Simulation summary

Q: What does PBEsol give for Zn3HgS3Se (Pm)?
A: The electron band mass is 0.10 m0.

Task: estimate the PBEsol result for GaAl3N3P (Amm2) (remark: without LO-TO splitting).
Answer: ω_max(Γ) 595 cm^-1

Task: estimate the r²SCAN result for Al4P3As (Amm2) (-4.5% biaxial strain in the (010) plane, other dimensions held).
Answer: mean distance to the closest neighbouring atom 2.306 angstrom, shortest Al–neighbor distance in the first coordination shell 2.297 angstrom and longest Al–X distance (X = first-shell neighbor) 2.371 angstrom

Q: What does HSE06 give for HfNbTa2Ge2 (Cmcm) (remark: doubtful: the cell and its end members may not have kept one structure)?
A: The excess enthalpy over a mechanical mixture of I4/mmm HfTaGe and I4/mmm NbTaGe is -7.007 meV per atom.